DFT results

Within HSE06, K2MgSiTe2Se2 [#113] is found to have a computed band gap E_g of 2.5 eV.
Within HSE06, Ca4Be3(SeO4)F12 [P-4m2] is found to have a computed band gap E_g of 7.4 eV.
Within HSE06, Mg3In28CrN32 [#156] is found to have a computed band gap E_g of 1.1 eV.
Within HSE06, In3AlO6 [#148] is found to have a computed band gap E_g of 3.4 eV.
Mg5Bi2Te2 [P-4m2] (start: r²SCAN) was studied in GW (G0W0@r2SCAN), where its computed band gap E_g equals 2.0 eV.
Within r2SCAN, Ba2Nb2O5N [#123] is found to have a computed band gap E_g of 0.0 eV.
Within HSE06, Cd2SnGeN4 [#121] is found to have a computed band gap E_g of 0.8 eV.
Within HSE06, Ba3In3Ge2TaO14 [P321] is found to have a computed band gap E_g of 4.5 eV.